Computed values

We ran r2SCAN on trigonal rubidium silver beryllium fluoride (Rb3AgBe2F8) (P-3m1) and found that its electronic band gap at the r2SCAN level without SOC is 4.37 eV.

When orthorhombic IPoSc (Pmmn) is calculated with r2SCAN, the electronic band gap at the r2SCAN level without SOC is 0.62 eV.

When C13H14O3 (P-1) is calculated with r2SCAN, the electronic band gap at the r2SCAN level without SOC is 3.11 eV.

We ran r2SCAN on rhombohedral BaISbSr (R3m) and found that its electronic band gap at the r2SCAN level without SOC is 1.50 eV.